Computed values

compound	space group	system	method	remark	surface energy [J/m2]
CaGa2LaPd4(11-20) surface	#187	4.4 Å slab	HSE06	doubtful: it includes the strain energy of another functional's geometry	1.01
Ba2HfSe4(100) surface	#139	12.8 Å slab	r2SCAN	-	0.44
CaPt2In	P63/mmc	(10-10) surface, 11.8 Å film	r2SCAN	-	1.31
Ga2O3(100) surface	#60	3.7 Å slab	r2SCAN+D3(BJ)	-	1.64
BaBiF2Sr(100) surface	#107	4.1 Å slab	r2SCAN	doubtful: it includes the strain energy of another functional's geometry	0.54
Cd2HgS2Te(100) surface	#119	6.5 Å slab	SevenNet-l3i5 (machine-learned potential)	-	0.22
NiAuIn4	P4/mmm	(101) surface, 11.0 Å film	r2SCAN	-	0.85
Co2Se3(0001) surface	#167	5.2 Å slab	PBEsol	-	0.79
ScZr2N3	P-3m1	(10-10) surface, 11.1 Å film	SevenNet-0 (machine-learned potential)	-	2.51
GeNiPd(10-10) surface	#189	21.5 Å slab	HSE06	doubtful: it includes the strain energy of another functional's geometry	1.63
Pb4SSe4Sn(110) surface	#12	8.1 Å slab	LDA	doubtful: it includes the strain energy of another functional's geometry	0.50
Ag3AuIn8(111) surface	#221	11.4 Å slab	optB88-vdW	doubtful: it includes the strain energy of another functional's geometry	0.59